First-principles data

| Crystal | Symmetry | Method | Remark | Energy of formation [eV/atom] |
|---|---|---|---|---|
| Br3 Cl3 Hg1 In1 Tl1 | P1 | SevenNet-l3i5 (machine-learned potential) | - | -0.90 |
| AgMnSe2 | P-3m1 | hybrid DFT (HSE06) | doubtful: it includes the strain energy of another functional's geometry | -0.49 |
| Co2 Ta1 Ti1 | P4/mmm | DFT (PBEsol) | - | -0.31 |
| Be2 S1 Se4 Zn3 | Imm2 | mBEEF | doubtful: it includes the strain energy of another functional's geometry | -0.81 |
| As3 Ir4 S4 Sb1 | R3 | DFT (LDA) | doubtful: it includes the strain energy of another functional's geometry | -0.67 |
| TaPt | P4/nmm | DFT (LDA) | doubtful: it includes the strain energy of another functional's geometry | -0.61 |
| Al2 Au1 Ca1 | Cmcm | r2SCAN+SOC | doubtful: it includes the strain energy of another functional's geometry | -0.65 |
| Ag1 Bi1 In1 | Immm | vdW-DF3-opt1 | doubtful: it includes the strain energy of another functional's geometry | 0.04 |
| Ca3PdZn8 | C2/m | MACE-MPA-0 (machine-learned potential) | - | -0.35 |
| Ag4 La1 Sn1 | F-43m | BEEF-vdW | - | -0.24 |
| S3 Sb2 Se1 | Cm | r2SCAN+D3(BJ) | - | -0.31 |
| Pt1 Te5 | P2/m | hybrid DFT (HSE06) | doubtful: it includes the strain energy of another functional's geometry | -0.20 |
| C2 N1 Zr6 | P4$_{2}$/mnm | DFT (PBEsol) | - | -0.90 |
| Bi1 Cu1 S2 Se1 Sr1 | Cmcm | r2SCAN-L | doubtful: it includes the strain energy of another functional's geometry | -0.99 |
| Ta2RuCo3Ni2 | Cmmm | DFT (r2SCAN) | - | -0.22 |
| Ba2Sr4TiO8 | I4/mmm | DFT (r2SCAN) | - | -3.02 |